{"formula": "InSiTe", "sg": "R-3m", "xc": "r2SCAN+rVV10", "E(VB) − E(VB−1) [eV]": 0.42}
{"formula": "DyAgCsCl5", "sg": "C2/c", "xc": "r2SCAN+rVV10", "E(VB) − E(VB−1) [eV]": 0.11}
{"formula": "Pd2La2O5", "sg": "P42/m", "xc": "DFT-r2SCAN", "E(VB) − E(VB−1) [eV]": 0.00}
{"formula": "Na8P2S", "sg": "C2/m", "xc": "DFT-r2SCAN", "E(VB) − E(VB−1) [eV]": 0.11}
{"formula": "PtYLiGe", "sg": "F-43m", "xc": "DFT-r2SCAN", "E(VB) − E(VB−1) [eV]": 0.25}
{"formula": "C5H9NO6P2S", "sg": "P-1", "xc": "r2SCAN+rVV10", "E(VB) − E(VB−1) [eV]": 0.30}
{"formula": "BiZnSr2Sb", "sg": "Cmc21", "xc": "r2SCAN+rVV10", "E(VB) − E(VB−1) [eV]": 0.01}
{"formula": "NbCoSr4O8", "sg": "Cmmm", "xc": "r2SCAN+U", "E(VB) − E(VB−1) [eV]": 0.03}
{"formula": "KV3O12Se2", "sg": "P63", "xc": "DFT-r2SCAN", "E(VB) − E(VB−1) [eV]": 0.00}
{"formula": "Co2ZrHfSb2", "sg": "Pm", "xc": "DFT-r2SCAN", "E(VB) − E(VB−1) [eV]": 0.00}
{"formula": "LiFrSe", "sg": "P4/nmm", "xc": "r2SCAN+rVV10", "E(VB) − E(VB−1) [eV]": 0.00}
{"formula": "K3AgO2", "sg": "Pnnm", "xc": "DFT-r2SCAN", "E(VB) − E(VB−1) [eV]": 0.00}
{"formula": "C12H26S2", "sg": "P-1", "xc": "r2SCAN+rVV10", "E(VB) − E(VB−1) [eV]": 0.49}
{"formula": "Cd2HgMgSe4", "sg": "I-42m", "xc": "r2SCAN+rVV10", "E(VB) − E(VB−1) [eV]": 0.00}
{"formula": "CdAcIO6", "sg": "P312", "xc": "DFT-r2SCAN", "E(VB) − E(VB−1) [eV]": 0.00}
{"formula": "C16H10ClNO2", "sg": "P-1", "xc": "r2SCAN+rVV10", "E(VB) − E(VB−1) [eV]": 0.08}
{"formula": "C9H14N4O3", "sg": "Pc", "xc": "r2SCAN+rVV10", "E(VB) − E(VB−1) [eV]": 0.00}
{"formula": "SrIn2SnO6", "sg": "R3", "xc": "DFT-r2SCAN", "E(VB) − E(VB−1) [eV]": 0.06}
{"formula": "NpRb2Cs3O6", "sg": "C2/m", "xc": "DFT-r2SCAN", "E(VB) − E(VB−1) [eV]": 0.01}
{"formula": "AgCsC2", "sg": "P42/mmc", "xc": "DFT-r2SCAN", "E(VB) − E(VB−1) [eV]": 0.00}
{"formula": "Ba3Rh2H12", "sg": "P-3m1", "xc": "DFT-r2SCAN", "E(VB) − E(VB−1) [eV]": 0.00}
{"formula": "YSbO4", "sg": "P-1", "xc": "DFT-r2SCAN", "E(VB) − E(VB−1) [eV]": 0.08}
{"formula": "TiP2S6", "sg": "R3", "xc": "r2SCAN+rVV10", "E(VB) − E(VB−1) [eV]": 0.36}
{"formula": "Y2Pd2O5", "sg": "P42/m", "xc": "DFT-r2SCAN", "E(VB) − E(VB−1) [eV]": 0.09}